According to r2SCAN+rVV10+SOC, In substituting for Ga in La6AuGa (C2/m) (1 in 4) (remark: doubtful: the cells may differ in a second way, such as a distortion that only some of them made, so their differences needn't come from the stated change) has a near-Fermi-level density of states (DOS, window half-width ≈ 0.4 eV) of 1.173 states/eV per atom.